| Crystal | Symmetry | Case | Theory | Theoretical band gap [eV] |
|---|---|---|---|---|
| K2In2S3Te | C2 | (010) in-plane biaxial strain of +1% | DFT (PBEsol) | 1.8 |